Calculations on P63/mmc Hf2S(0001) on P63/mmc AgAlO2(10-10) with r²SCAN+rVV10 with HSE06 band edges (remark: this method failed a lab check: a barrier's change between two metals on one substrate) yield an electron Schottky barrier of 0.34 eV and a hole Schottky barrier of 2.53 eV. Calculations on trigonal Sb2Te(0001) deposited on trigonal Hf2N2S(0001) with r²SCAN+rVV10 with HSE06 band edges (remark: this method failed a lab check: a barrier's change between two metals on one substrate) yield an electron Schottky barrier of 0.13 eV and a hole Schottky barrier of 1.62 eV. Calculations on rhombohedral In5Cl9(10-11)/tetragonal SnO2(110) with r²SCAN+rVV10 yield a work of separation of 0.81 J/m^2, a shortest nearest-neighbor distance across the interface of 2.09 Å and a potential step due to the interface dipole of 0.29 eV. With r²SCAN with HSE06 band edges, we obtain for a HfSi/AlAs(001) Schottky contact (remark: this method failed a lab check: a barrier's change between two contacts on one III–V crystal; this method failed a lab check: a barrier's change between two nitrides or other such compounds on Si or Ge) an electron Schottky barrier of 1.02 eV and a hole Schottky barrier of 0.97 eV. Calculations on Pm-3m TmMg(110) on Ia-3 Lu2O3(110) with r²SCAN+rVV10 with HSE06 band edges (remark: this method failed a lab check: a barrier's change between two metals on one substrate; 4f levels left out) yield an electron Schottky barrier of 0.99 eV and a hole Schottky barrier of 4.73 eV. Calculations on a Rh2Si/InGaP2(110) Schottky contact with r²SCAN with HSE06 band edges (remark: this method failed a lab check: a barrier's change between two contacts on one III–V crystal; this method failed a lab check: a barrier's change between two nitrides or other such compounds on Si or Ge) yield an electron Schottky barrier of 0.58 eV and a hole Schottky barrier of 1.15 eV. Calculations on an amorphous Y0.7Zr0.3O1.41N0.16 gate dielectric on Si with r2SCAN (remark: a learned potential made the glass; this method failed its lab check) yield a dielectric film density of 5.080 g cm⁻³ and an electronic contribution to the insulator's dielectric constant of 4.253. With r2SCAN, we obtain for MoSi2(001)/Si(110) contact with S dopant atoms on interfacial Si sites (0.8 × 10¹⁴ atoms per square centimeter) (remark: the contact is strongly strained; the reference site may not be converged; an idealized interface; this method failed its lab check) a segregation energy relative to bulk silicon of -1.92 eV and an E_seg (relative to bulk MoSi2) of -1.64 eV.